Computed values

[RPBE on rescaled r2SCAN geometries] Cu (Fm-3m), F-P pair (F on Cu's site and P on Cu's site), 108-site supercell (remark: the same calculation in r2SCAN missed its lab check on indium's pairs in Cu and Ag; the two sharing one site, which wasn't tried, may be lower): binding energy (of the most stable configuration found, positive if they attract) = 0.248 eV